First-principles data

transition-state theory on optB88-vdW//r2SCAN+rVV10 run on a-Al2O3 with a surface OH coverage of 7.2 per nm², trimethylgallium adsorbed, 1.11 nm² cell, gas at 10 Pa (remark: not checked against measurements; includes a surface proton's move; one patch of a glass that a learned potential made; the slab has a lower form) finished: log10 of the fractional coverage of physisorbed or chemisorbed intact molecules in equilibrium with the gas at 250 °C, not counting reactions = -3.3